First-principles data

CsCl, Schottky pair, CsCl-type by RPA+ on HSE06's orbitals (remark: not checked against measurements) → formation energy (far apart and fully charged) 1.47 eV